Ta2Hf2MoP5 in P-6m2 was studied in PET-OMat-S (machine-learned potential), where its volume equals 16.4 Å³ per atom.
monoclinic ordered Sc2Te0.5Se2.5 in #5 was studied in r²SCAN, where its volume equals 25.3 Å³ per atom.
Within HSE, trigonal ordered In0.25Al0.75Sb0.25As0.75 in #156 is found to have a volume of 25.8 Å³ per atom.
Within N12, tetragonal TiPtZn in #129 is found to have a volume of 15.4 Å³ per atom.
Within r²SCAN, trigonal ordered K0.5Li2.5Bi in #156 is found to have a volume of 26.3 Å³ per atom.
Within DFT-LDA, tetragonal Na2CuAsS4 in #121 is found to have a volume of 21.9 Å³ per atom.
orthorhombic AuS2I in #20 was studied in PET-OMat-S+D3(BJ) (machine-learned potential), where its volume equals 28.1 Å³ per atom.
Within GGA-PBEsol, Ag2Sn in C2/c is found to have a volume of 19.1 Å³ per atom.